1. SrHgO2 [R-3m, no. 166]: r²SCAN with spin-orbit coupling spin splitting at the top of the valence band with the r2SCAN meta-GGA 0.000 meV, Rashba parameter at the VBM (r2SCAN) 0.00 eV Å, spin splitting at the bottom of the conduction band with the r2SCAN meta-GGA 0.000 meV, αR (CBM, r2SCAN) 0.00 eV Å, valence-band-edge valley splitting calculated with r²SCAN 0.000 meV
2. Ca3SbAs [Pnma, no. 62]: r²SCAN with spin-orbit coupling spin splitting at the top of the valence band with the r2SCAN meta-GGA 0.000 meV, Rashba parameter at the VBM (r2SCAN) 0.00 eV Å, spin splitting at the bottom of the conduction band with the r2SCAN meta-GGA 0.000 meV, αR (CBM, r2SCAN) 0.00 eV Å, valence-band-edge valley splitting calculated with r²SCAN 0.000 meV
3. Rb2PtCl4 [P4/mmm]: r²SCAN with spin-orbit coupling spin splitting at the top of the valence band with the r2SCAN meta-GGA 0.000 meV, Rashba parameter at the VBM (r2SCAN) 0.00 eV Å, spin splitting at the bottom of the conduction band with the r2SCAN meta-GGA 0.000 meV, αR (CBM, r2SCAN) 0.00 eV Å, valence-band-edge valley splitting calculated with r²SCAN 0.000 meV